DFT results

r2SCAN meta-GGA gives PO₂ (R3m) a net magnetization of 0.00 μB/atom.

r2SCAN meta-GGA gives the (0001) surface of Ti3Si2N6 (P-3m1) a surface energy of 0.03 J m⁻².

r2SCAN meta-GGA gives LiBe₂BO₄ (I4̄2m) (temperature: 300) a maximum directional lattice thermal conductivity at 300 K from the Boltzmann transport equation with r2SCAN of 90.47 W/m·K, a directionally averaged lattice thermal conductivity κl at 300 K for a monoisotopic composition (Peierls–Boltzmann equation, r2SCAN) of 91.09 W/m·K, a r2SCAN BTE 4ph share of heat-carrying phonon scattering at T = 300 K of 2.5 %, a phonon mean free path at 50% cumulative lattice thermal conductivity at 300 K (BTE, r2SCAN) of 86.8 nm, a lattice thermal conductivity along the a axis at 300 K from the Boltzmann transport equation with r2SCAN of 85.20 W/m·K and a b-axis lattice thermal conductivity at 300 K from the Boltzmann transport equation with r2SCAN of 85.20 W/m·K.

r2SCANh predicts that Sn₄GeSbI (Fdd2) has a calculated bandgap of 0.61 eV.

r2SCAN+rVV10 predicts that Cd₄BeSe₅ (I4̄) has a volumetric mass density of 5.54 g cm⁻³, an E_compound − E_competing phases of 15 meV/atom and a cohesive energy of 3.03 eV/atom.

r2SCAN+rVV10 gives Pb5Po2Te2 (P4/nmm) a cell volume per atom of 34.9 Å³ per atom.

DFT (PBEsol) predicts that the PbTa₂O₆ (010) surface (Pnma) has a surface energy of 0.75 J m⁻².

r2SCAN+D4 predicts that Hf₄AsN₄Br₂ (P6₃/mmc) has a calculated bandgap of 0.00 eV.

HSE06, with a shift set by hand predicts that AlN (Pbam) (wavelength: 193, thickness: 2000, diameter: 80, bias: 5, gap: HSE06, bands: semilocal, shift: 0.49) (remark: with an input set by hand) has a calculated bandgap of the photodiode absorber of 5.95 eV.

HSE06 hybrid DFT predicts that CaMo2O7 (P21) has a calculated minimum vertical gap between the valence and conduction bands of 5.29 eV, a bandgap calculated with spin–orbit coupling (SOC) of 5.28 eV, a volumetric mass density of 3.00 g cm⁻³ and an E_compound − E_competing phases of 47 meV/atom.

r2SCAN meta-GGA gives La₂AuGe₃ (P6̄m2) a cell volume per atom of 24.1 Å³ per atom.

r2SCAN meta-GGA gives the TiMo₂C₂ (0001) surface (P3̄m1) a surface energy of 2.81 J m⁻².